Simulation summary

According to r²SCAN+rVV10, C14H10CdN2O5 (#13) has an effective electron mass in the b direction of 3.7 mₑ and an effective mass of electrons along the crystallographic c axis of 8.2 mₑ. At the r2SCAN meta-GGA level, Y2Ag2Sn (#127) shows a computed electronic band gap of 0.00 eV.